Calculated properties

Formula & Space group & System & Method & Remark & Uniaxial normal stress (compression negative) [GPa] \\
\hline
Bi$_{2}$LaLi & P4/nmm, #129 & uniaxial [110] strain of -0.75% & r2SCAN & - & -0.759 \\
rhombohedral TiBaO$_{3}$ & R3m, #160 & uniaxial [1$\bar{1}$00] strain of -3.6% & PBE & - & -7.172 \\
Co$_{2}$SrP$_{2}$ & I4/mmm, #139 & uniaxial [001] strain of +0.8% & PBEsol & doubtful & 0.290 \\
β-Ge3N4 & P63/m & -2.25% uniaxial strain along [1-100] & PBEsol & - & -4.553 \\
TiGe$_{2}$O$_{6}$ & C2, #5 & uniaxial [001] strain of -3% & rigid-ion Morse (force field) & - & -0.950 \\
LiZnP & F-43m & -0.5% uniaxial strain along [001] & PBEsol & doubtful & -0.881 \\
Pt3Cu & Pmmm & +1.2% uniaxial strain along [001] & PBE & doubtful & 1.996 \\
antiperovskite AlTi$_{3}$N & - & uniaxial [110] strain of +3% & r2SCAN & - & 2.270 \\
Sn$_{3}$Ge & C2/m, #12 & uniaxial [100] strain of -1.5% & GFN1-xTB (tight binding) & doubtful: it relaxed to a cell whose proportions differ from the given one's by over 8% & -2.781 \\
PbPd$_{2}$Y$_{2}$ & P4/mbm, #127 & uniaxial [001] strain of +1% & PBEsol & - & 0.776 \\
Li2PbSn & P4/mmm & +1.5% uniaxial strain along [110] & PBE & - & 0.795 \\
Ga$_{3}$InO$_{6}$ & R3, #146 & uniaxial [0001] strain of -1.2% & GFN1-xTB (tight binding) & - & -1.823 \\
Mo$_{2}$WReO$_{12}$ & I4mm, #107 & uniaxial [001] strain of +1.2% & PBEsol & - & 1.623 \\
GeSiO$_{4}$ & P2$_{1}$, #4 & uniaxial [100] strain of -1.5% & rigid-ion Morse (force field) & - & -0.446 \\
HfNbSi2O8 & P2 & -3.6% uniaxial strain along [100], other dimensions held & PBE & - & -7.919 \\
Ni$_{2}$YB$_{2}$C & I4/mmm, #139 & uniaxial [001] strain of -1% & PBEsol & doubtful & -1.904 \\